Simulation summary

## bare ($\bar{1}$11) surface of monoclinic HfO$_{2}$, reacted PCl3 (split into Cl2P (on Hf and O) and Cl (on Hf)), coverage 0.76 per nm²
r2SCAN on r2SCAN+rVV10 geometries results
remark: other products may be lower
ΔE$_{vac}$ (adsorbate-covered minus adsorbate-free surface): 0.08 eV